Calculated properties

TASK gives an O vacancy with added N near the interface of orthorhombic Hf0.5Zr0.5O2(100) on amorphous SiO2 (offset 0.3 Å from interface no. 1 toward the interior of the orthorhombic Hf0.5Zr0.5O2) (remark: one site in one model; includes a wider rearrangement of the stack; the same calculation in HSE06 missed its lab check) a transition level above valence band of orthorhombic Hf0.5Zr0.5O2 (+3/0) of 1.58 eV and a transition level above valence band of orthorhombic Hf0.5Zr0.5O2 (+3/-1) of 1.52 eV.